| compound | space group | case | method | remark | result |
|---|---|---|---|---|---|
| Au5HgSbO6 | P-31c, No. 163 | - | SevenNet-0 (machine-learned potential) | - | C11 104.0 GPa; C12 101.6 GPa; C13 83.97 GPa; C33 169.7 GPa; C44 11.94 GPa |
| gray As | R-3m, No. 166 | at 2 GPa, started as C2/m | PET-OMat-S (machine-learned potential) | doubtful: it includes the strain energy of another functional's geometry | enthalpy with the Cmce phase taken as zero -44.46 meV per atom |
| Nb2CoInS2 | Pm, No. 6 | - | DFT-PBE | - | D_calc 7.048 g/cc; average nearest-neighbour interatomic distance 2.351 angstrom; a 5.249 angstrom; lattice parameter b 3.291 angstrom; lattice parameter c 6.130 angstrom; lattice angle β of the conventional cell 109.5 ° |
| ordered Al0.5In0.5GaS3 | R3, No. 146 | - | PBE+D3 | - | volume per atom 19.2 Å3/atom |
| In4GaP5 | I-4m2 | - | DFT (LDA) | - | volume per atom 23.8 Å3/atom |
| Na2Se | P63/mmc, No. 194 | on the lattice of Na2S | DFT-HSE06 | - | calculated E_g^dir 2.440 eV |
| MoReTe4 | P-6m2, No. 187 | - | DFT-r2SCAN | doubtful: it includes the strain energy of another functional's geometry | formation energy per atom -0.09 eV/atom |
| CoRh3 | Cmmm, No. 65 | - | SevenNet-0 (machine-learned potential) | doubtful: it relaxed to a cell whose proportions differ from the given one's by over 8% | volume per atom 13.4 Å3/atom |
| Sr2ZrPbO6 | Pmm2, No. 25 | - | DFT-PBEsol | - | volume per atom 14.7 Å3/atom |
| Cd2HgS3 | I-4m2, No. 119 | -2% biaxial strain in the (001) plane | PET-OMat-S+D3(BJ) (machine-learned potential) | - | ΔE vs. the undeformed cell 2.825 meV per atom; average in-plane stress (σ_xx + σ_yy)/2 (tensile > 0) -0.885 GPa |
| ordered In0.25Ga0.75N | Cm, No. 8 | - | DFT-PBEsol | - | S-wave velocity of the polycrystalline material 3.690 km s⁻¹; Debye temperature derived from elastic moduli 529.7 K |
| ordered Hf0.5Zr0.5C | P4/mmm, No. 123 | -2.4% uniaxial strain along [001] | DFT-PBEsol | - | D(E) averaged from about 0.2 eV below to about 0.2 eV above E_F 0.140 states/eV per atom; ΔE vs. the undeformed cell 11.78 meV per atom; stress along the uniaxial loading direction (positive for tension) -13.00 GPa |